Calculated properties

ordered Hf0.75Ti0.25NiGe [P-43m]
functional: Meep, on r2SCAN with the gap of HSE06
remark: a lower bound
WGP extinction ratio at 365 nm: 67.6 dB

W2TaGeSi5 [P4/nmm]
functional: Meep, on r2SCAN
remark: a lower bound
WGP extinction ratio at 365 nm: 67.6 dB

PtIr2Hf2ScSb3 [P3m1]
functional: Meep, on r2SCAN with the gap of HSE06
WGP extinction ratio at 365 nm: 54.8 dB
wire-grid polarizer transmittance at 365 nm: 56 %

CuPrO3 [R-3c]
functional: Meep, on r2SCAN+U with the gap of HSE06
WGP extinction ratio at 365 nm: 20.8 dB
wire-grid polarizer transmittance at 365 nm: 64 %

Ge3Se2S [Pnma]
functional: Meep, on r2SCAN+rVV10 with the gap of HSE06
WGP extinction ratio at 365 nm: 36.0 dB
wire-grid polarizer transmittance at 365 nm: 60 %

Bi2Ca4O [I4/mmm], gap: own, wavelength: 365, period: 100, width: 30, height: 150
functional: Meep, on r2SCAN with the gap of VASP's r2SCAN
WGP extinction ratio at 365 nm: 30.7 dB
wire-grid polarizer transmittance at 365 nm: 65 %

half-Heusler InLiSi
functional: Meep, on r2SCAN with the gap of HSE06
WGP extinction ratio at 365 nm: 51.3 dB
wire-grid polarizer transmittance at 365 nm: 55 %

ScCoSi3 [Cmmm]
functional: Meep, on r2SCAN
WGP extinction ratio at 365 nm: 35.1 dB
wire-grid polarizer transmittance at 365 nm: 64 %

Ru4Zr2ScEr [P4mm]
functional: Meep, on r2SCAN
WGP extinction ratio at 365 nm: 49.3 dB
wire-grid polarizer transmittance at 365 nm: 60 %

CdSb2Se2S2 [R-3m], gap: HSE06, wavelength: 365, period: 100, width: 30, height: 150
functional: Meep, on r2SCAN+rVV10 with the gap of HSE06
WGP extinction ratio at 365 nm: 51.7 dB
wire-grid polarizer transmittance at 365 nm: 58 %

W4Ta3GeSi13 [I4mm], gap: HSE06, wavelength: 365, period: 100, width: 27, height: 150
functional: Meep, on r2SCAN+rVV10
WGP extinction ratio at 365 nm: 53.7 dB
wire-grid polarizer transmittance at 365 nm: 66 %

GaNi4Hf4Ge2Sb [I-42m]
functional: Meep, on r2SCAN with the gap of HSE06
WGP extinction ratio at 365 nm: 55.2 dB
wire-grid polarizer transmittance at 365 nm: 56 %